PBEsol on HSE06 geometries predicts that the gallium-carbon pair (Ga_Al–C_Al) in α-Al2O3 (charge +3, spin 1, about C1 symmetry, nucleus: O with 4 Al at 1.89 to 2.05 Å, 4.49 Å from the atom with the most spin) has an isotropic ¹⁷O hyperfine coupling a of -11.1 MHz, an axial ¹⁷O hyperfine coupling b (A∥ = a + 2b) of -19.6 MHz, a quadrupole coupling eQVzz/h of ¹⁷O of -2.23 MHz and a net spin on the atom (in its Voronoi cell) of 0.243 electrons.

PBEsol on HSE06 geometries gives the lithium-yttrium pair (Li_i–Y_Hf) in monoclinic HfO2 (P21/c) (charge -1, spin 1/2, about C1 symmetry, nucleus: O with 4 Hf at 2.11 to 2.25 Å, 2.14 Å from the atom with the most spin) (remark: this charge is never the stable one) an isotropic ¹⁷O hyperfine coupling a of -0.89 MHz, an axial ¹⁷O hyperfine coupling b (A∥ = a + 2b) of -6.04 MHz, a quadrupole coupling eQVzz/h of ¹⁷O of -0.60 MHz and a net spin on the atom (in its Voronoi cell) of 0.078 electrons.

PBEsol on HSE06 geometries gives the tantalum-strontium pair (Ta_Zr–Sr_Zr) in monoclinic ZrO2 (P21/c) (charge 0, spin 1/2, about C1 symmetry, nucleus: O with 2 Zr at 2.04 to 2.10 Å, 1 O at 2.09 Å and 1 Sr at 2.38 Å, with the most spin) (remark: this charge is never the stable one) an isotropic ¹⁷O hyperfine coupling a of -38.2 MHz, an axial ¹⁷O hyperfine coupling b (A∥ = a + 2b) of -74.5 MHz, a quadrupole coupling eQVzz/h of ¹⁷O of -7.05 MHz and a net spin on the atom (in its Voronoi cell) of 0.475 electrons.

r2SCAN on HSE06 geometries predicts that a manganese atom occupying a gallium lattice site (Mn_Ga) in beta-Ga2O3 (C2/m) (charge -1, spin 5/2, on the Ga site with 6 O at a mean 2.00 Å, about Cs symmetry, nucleus: O with 2 Ga at 1.80 Å and 1 Mn at 2.06 Å, 2.06 Å from the atom with the most spin) (remark: in a test radical the isotropic part was over 25% off the all-electron value) has an isotropic ¹⁷O hyperfine coupling a of -13.2 MHz and an axial ¹⁷O hyperfine coupling b (A∥ = a + 2b) of -0.81 MHz.

HSE06 predicts that the yttrium-tungsten pair (Y_Hf–W_Hf) in HfZrO4 (Pc) (polar orthorhombic phase, Hf and Zr in alternate (001) planes, charge 0, spin 1/2, about C1 symmetry, nucleus: O with 1 W at 2.00 Å, 2 Zr at 2.15 to 2.27 Å and 1 Hf at 2.36 Å, 2.0 Å from the atom with the most spin) has an isotropic ¹⁷O hyperfine coupling a of 1.85 MHz, an axial ¹⁷O hyperfine coupling b (A∥ = a + 2b) of -4.26 MHz, a quadrupole coupling eQVzz/h of ¹⁷O of -2.72 MHz, a field-gradient asymmetry η of 0.84, a net spin on the atom (in its Voronoi cell) of 0.027 electrons and a net p spin on the atom (in its PAW sphere) of 0.003 electrons.

DD-PBE0 on HSE06 geometries predicts that a tin atom occupying an yttrium lattice site (Sn_Y) in bixbyite Y2O3 (charge -2, spin 1/2, on the Y site with 6 O at a mean 2.28 Å, about C3 symmetry, nucleus: O with 4 Y at 2.25 to 2.29 Å, 3.83 Å from the atom with the most spin, mean of 3 alike) (remark: this charge is never the stable one) has an isotropic ¹⁷O hyperfine coupling a of -11.2 MHz, an axial ¹⁷O hyperfine coupling b (A∥ = a + 2b) of -2.68 MHz, a quadrupole coupling eQVzz/h of ¹⁷O of -0.81 MHz and a net spin on the atom (in its Voronoi cell) of 0.045 electrons.